Computed values

crystal; method; remark; harmonic cV at 100 K [J g⁻¹ K⁻¹]; harmonic cV at 150 K [J g⁻¹ K⁻¹]; harmonic cV at 200 K [J g⁻¹ K⁻¹]; harmonic cV at 250 K [J g⁻¹ K⁻¹]; harmonic cV at 300 K [J g⁻¹ K⁻¹]; harmonic cV at 400 K [J g⁻¹ K⁻¹]
a-FeWP (atomic ratio Fe:W:P = 78:5:17); DFT (r2SCAN); a learned potential made the glass; 0.228; 0.307; 0.350; 0.374; 0.389; 0.405